DFT results

| compound | case | theory | remark | thermodynamic transition level ε(-3/-4) relative to the 4H-SiC valence band maximum [eV] |
|---|---|---|---|---|
| Si-site vacancy in the interface region of SiO2 on a 4H-SiC(1-100) substrate | 4H-SiC region, 3.7 Å from interface no. 1, 4 C in the site's first coordination shell | TASK | one site in one model; one charge is only metastable; the same calculation in HSE06 missed its lab check | 2.98 |